DFT-r2SCAN gives Si₂CGe(112̄0) [R3m] (8.5 Å film) a density of states within about 0.2 eV of the Fermi level of 0.159 states/eV per atom. r2SCAN+rVV10 predicts that NiRu(110) [P4/mmm] (10.9 Å film) has a density of states within about 0.2 eV of the Fermi level of 1.384 states/eV per atom. PW91 gives hcp aluminum(101̄0) [P6₃/mmc] (14.8 Å film) (remark: doubtful) a density of states within about 0.2 eV of the Fermi level of 0.450 states/eV per atom. DFT-PBE gives Ru₂TiTa(110) [P4/mmm] (6.6 Å film) a density of states within about 0.2 eV of the Fermi level of 0.815 states/eV per atom. DFT (LDA) gives TaHfC₂(112̄0) [R3̄m] (9.5 Å film) (remark: doubtful) a density of states within about 0.2 eV of the Fermi level of 0.365 states/eV per atom. DFT-PBEsol gives CoCr [P4/mmm] a density of states within about 0.2 eV of the Fermi level of 0.800 states/eV per atom and a mean Fermi velocity of 4.013 10⁵ m/s. DFT-PBEsol gives the (11-20) surface of Ba2N [R-3m] (8.1 Å film) a density of states within about 0.2 eV of the Fermi level of 0.181 states/eV per atom. DFT-r2SCAN gives a (110) film of Fe (about 11 Å thick) (remark: doubtful) a density of states within about 0.2 eV of the Fermi level of 1.677 states/eV per atom. DFT-PBEsol gives Al₂CuAu [P2₁/m] a density of states within about 0.2 eV of the Fermi level of 0.230 states/eV per atom. DFT-PBEsol predicts that Al₃Ru₂ [I4/mmm] has a density of states within about 0.2 eV of the Fermi level of 0.272 states/eV per atom. rVV10 gives Fe₂P₂S₃Se₃ [Cm] a density of states within about 0.2 eV of the Fermi level of 0.639 states/eV per atom, a spin polarisation near the Fermi level of -25.39 % and a largest spin moment on one atom of 3.159 μB. DFT-r2SCAN predicts that AlTh₂(101) [I4/mcm] (4.5 Å film) has a density of states within about 0.2 eV of the Fermi level of 1.507 states/eV per atom. DFT-PBE predicts that Cu₃AgPt [R3m] has a density of states within about 0.2 eV of the Fermi level of 0.348 states/eV per atom. DFT (LDA) gives a (100) film of HfTiSi2 (about 7 Å thick (on the ordered crystal's own axes)) a density of states within about 0.2 eV of the Fermi level of 0.624 states/eV per atom. DFT-r2SCAN predicts that the (100) surface of WMoSi4 [Cmmm] (6.7 Å film) has a density of states within about 0.2 eV of the Fermi level of 0.569 states/eV per atom. DFT-PBE gives the (100) surface of PdNiGeSi [Pmn21] (8.4 Å film) a density of states within about 0.2 eV of the Fermi level of 0.458 states/eV per atom. DFT-PBEsol predicts that a (110)-oriented film of indium phosphide (about 8 Å thick, with Al for the outermost In) has a density of states within about 0.2 eV of the Fermi level of 0.295 states/eV per atom. DFT-PBEsol predicts that C54-titanium disilicide(001) (17.0 Å film) has a density of states within about 0.2 eV of the Fermi level of 0.478 states/eV per atom. DFT-r2SCAN predicts that full-Heusler SnCo₂V(110) (4.3 Å film) (remark: doubtful) has a density of states within about 0.2 eV of the Fermi level of 0.546 states/eV per atom, a spin polarisation near the Fermi level of 1.71 % and a largest spin moment on one atom of 1.644 μB. DFT-PBEsol predicts that the (100) surface of GaSb [I-4m2] (5.4 Å film) (remark: doubtful) has a density of states within about 0.2 eV of the Fermi level of 0.357 states/eV per atom. DFT-PBEsol gives nickel disilicide(110) [Fm3̄m] (7.7 Å film) a density of states within about 0.2 eV of the Fermi level of 0.271 states/eV per atom. DFT-PBE predicts that a (001)-oriented film of GaCo₂As (about 9 Å thick (on the ordered crystal's own axes), with Fe for the outermost Co) has a density of states within about 0.2 eV of the Fermi level of 0.812 states/eV per atom, a spin polarisation near the Fermi level of -36.66 % and a largest spin moment on one atom of 2.338 μB. r2SCAN+D3(BJ) predicts that NaCl-type lanthanum monoselenide has a density of states within about 0.2 eV of the Fermi level of 0.594 states/eV per atom and a mean Fermi velocity of 6.940 10⁵ m/s. DFT-PBEsol gives Sn₂AgPd₂(112̄0) [P3m1] (8.9 Å film) (remark: doubtful) a density of states within about 0.2 eV of the Fermi level of 0.364 states/eV per atom.